Calculated properties

When ZnCuPtW in F-43m, no. 216 is calculated with optB88-vdW, the density of states within about 0.2 eV of the Fermi energy is 0.841 states/eV per atom and the average vF is 3.128 10⁵ m/s.
We ran LDA on Cs2NaCdF6 in Fm-3m (remark: doubtful: the average over energy may be far from the value at the Fermi level itself, and can even change the other way) and found that its density of states within about 0.2 eV of the Fermi energy is 0.847 states/eV per atom.